First-principles data

Formula; Theory; Remark; Result
amorphous 50PbO·50TeO₂; r2SCAN with HSE06's shift; a learned potential made the glass; "computed Tauc optical gap 3.44 eV; index of refraction at 633 nm 2.211"
a-Ge₃₇Te₂₆Se₃₇; r2SCAN with HSE06's shift; "a learned potential made the glass; this method failed a lab check: Tauc gap, between like materials"; computed Tauc optical gap 0.785 eV
amorphous 29.7La₂O₃·55.1HfO₂·15.2Ta₂O₅; r2SCAN with HSE06's shift; a learned potential made the glass; "computed Tauc optical gap 5.24 eV; index of refraction at 633 nm 2.075"
a-As₁₇Se₆₃S₂₀; r2SCAN with HSE06's shift; "a learned potential made the glass; this method failed a lab check: Tauc gap, between like materials"; computed Tauc optical gap 1.58 eV
amorphous 77Ta₂O₅·23Nb₂O₅; r2SCAN with HSE06's shift; a learned potential made the glass; "computed Tauc optical gap 4.37 eV; index of refraction at 633 nm 2.123"
amorphous 19PbO·81TeO₂; r2SCAN with HSE06's shift; a learned potential made the glass; "computed Tauc optical gap 3.54 eV; index of refraction at 633 nm 2.205"
a-Si₀.₆₁Y₀.₃₉O₀.₇₂₂N₀.₇₂₂; r2SCAN with HSE06's shift; a learned potential made the glass; "computed Tauc optical gap 4.39 eV; index of refraction at 633 nm 1.979"
a-Ge₃₃Se₆₇; r2SCAN with HSE06's shift; "a learned potential made the glass; this method failed a lab check: Tauc gap, between like materials"; computed Tauc optical gap 1.39 eV
amorphous 92.5SiO₂·7.5B₂O₃; r2SCAN with HSE06's shift; a learned potential made the glass; "computed Tauc optical gap 8.40 eV; index of refraction at 633 nm 1.460"
amorphous La oxide; r2SCAN with HSE06's shift; a learned potential made the glass; "computed Tauc optical gap 4.77 eV; index of refraction at 633 nm 2.081"
a-As₅₀Te₅₀; r2SCAN with HSE06's shift; "a learned potential made the glass; this method failed a lab check: Tauc gap, between like materials"; computed Tauc optical gap 0.650 eV
a-La₀.₇₈Hf₀.₁₄Zr₀.₀₈O₁.₁₇₁N₀.₂₉₃; r2SCAN with HSE06's shift; a learned potential made the glass; "computed Tauc optical gap 3.41 eV; index of refraction at 633 nm 2.232"
a-SiO₁.₆₆N₀.₂₂₆; r2SCAN with HSE06's shift; a learned potential made the glass; "computed Tauc optical gap 6.49 eV; index of refraction at 633 nm 1.543"
amorphous Ge29As22Te49; r2SCAN with HSE06's shift; "a learned potential made the glass; this method failed a lab check: Tauc gap, between like materials"; computed Tauc optical gap 0.540 eV
amorphous 33.3Bi₂O₃·66.7ZrO₂; r2SCAN with HSE06's shift; a learned potential made the glass; computed Tauc optical gap 3.58 eV
amorphous Ge30Te36Se34; r2SCAN with HSE06's shift; "a learned potential made the glass; this method failed a lab check: Tauc gap, between like materials"; computed Tauc optical gap 0.834 eV
amorphous Ge28As22Sb5Te45; r2SCAN with HSE06's shift; "a learned potential made the glass; this method failed a lab check: Tauc gap, between like materials"; computed Tauc optical gap 0.583 eV
amorphous 35.1Ga₂O₃·37.8GeO₂·27SiO₂; r2SCAN with HSE06's shift; a learned potential made the glass; "computed Tauc optical gap 3.98 eV; index of refraction at 633 nm 1.727"
amorphous 87SiO₂·8.5B₂O₃·4.5Y₂O₃; r2SCAN with HSE06's shift; a learned potential made the glass; "computed Tauc optical gap 6.88 eV; index of refraction at 633 nm 1.508"
a-Hf₀.₈₃Lu₀.₁₂La₀.₀₅O₀.₇₆₆N₀.₇₆₆; r2SCAN with HSE06's shift; a learned potential made the glass; "computed Tauc optical gap 3.24 eV; index of refraction at 633 nm 2.459"
a-Ge₁₄Se₈₆; r2SCAN with HSE06's shift; "a learned potential made the glass; this method failed a lab check: Tauc gap, between like materials"; computed Tauc optical gap 1.61 eV
a-Si₀.₇₇B₀.₁₄Y₀.₀₉O₀.₈₀₉N₀.₇₁₇; r2SCAN with HSE06's shift; a learned potential made the glass; "computed Tauc optical gap 4.89 eV; index of refraction at 633 nm 1.788"
amorphous 53.8Bi₂O₃·30.8PbO·15.4TiO₂; r2SCAN with HSE06's shift; a learned potential made the glass; "computed Tauc optical gap 3.05 eV; index of refraction at 633 nm 2.312"
amorphous Ge28Sb14Te34Se24; r2SCAN with HSE06's shift; "a learned potential made the glass; this method failed a lab check: Tauc gap, between like materials"; computed Tauc optical gap 0.807 eV
a-Ga₂₀Ge₁₄Si₁₆S₅₀; r2SCAN with HSE06's shift; "a learned potential made the glass; this method failed a lab check: Tauc gap, between like materials"; computed Tauc optical gap 1.26 eV
a-Ge₁₇Sb₂₀Te₃₆S₂₇; r2SCAN with HSE06's shift; "a learned potential made the glass; this method failed a lab check: Tauc gap, between like materials"; computed Tauc optical gap 0.984 eV
a-Ge₂₄As₂₆Sb₂₀Te₃₀; r2SCAN with HSE06's shift; "a learned potential made the glass; this method failed a lab check: Tauc gap, between like materials"; computed Tauc optical gap 0.402 eV
amorphous 52.9ZrO₂·41.3TiO₂·5.8Nb₂O₅; r2SCAN with HSE06's shift; a learned potential made the glass; "computed Tauc optical gap 4.30 eV; index of refraction at 633 nm 2.274"
amorphous Ga30Si15Se55; r2SCAN with HSE06's shift; "a learned potential made the glass; this method failed a lab check: Tauc gap, between like materials"; computed Tauc optical gap 1.76 eV
a-As₄₀Sb₃₀Te₃₀; r2SCAN with HSE06's shift; "a learned potential made the glass; this method failed a lab check: Tauc gap, between like materials"; computed Tauc optical gap 0.471 eV
amorphous 77.3SiO₂·22.7Y₂O₃; r2SCAN with HSE06's shift; a learned potential made the glass; "computed Tauc optical gap 6.46 eV; index of refraction at 633 nm 1.667"
amorphous Si78B22 oxynitride with 30% N; r2SCAN with HSE06's shift; a learned potential made the glass; "computed Tauc optical gap 5.31 eV; index of refraction at 633 nm 1.619"